First-principles data

Cs2PdTe2(011) surface (Immm) by r²SCAN+rVV10 -> E_vac − E_VBM 3.21 eV
Ba2K2Te3 (I213) by r²SCAN+rVV10 (remark: without LO-TO splitting) -> maximum zone-center phonon frequency (no LO-TO splitting) 125 cm⁻¹
CsO6TaTe (P4122) by DFT-PBEsol -> density 6.46 g/cm^3
hexagonal GaTe (P63/mmc) by DFT-r2SCAN -> density 5.15 g/cm^3; vs expt.: GaTe (monoclinic, C2/m): density = 5.44 g/cm³
HfIn(061) surface (Cmcm) by DFT-r2SCAN -> surface energy σ 1.29 J m⁻²
Br8Cl16Cs7LiPt4 (Cmm2) by HSEsol -> density 4.35 g/cm^3, E_compound − E_competing phases 19 meV per atom
Ga2KMo6N9 (P-6) by DFT-r2SCAN -> density 6.57 g/cm^3, E_compound − E_competing phases 211 meV per atom, cohesive energy (E_coh) 5.01 eV per atom, N(E_F) 0.27 per eV per atom
SSeSi2Ti2 (P4mm) by DFT-r2SCAN -> formation energy from the elements -0.99 eV per atom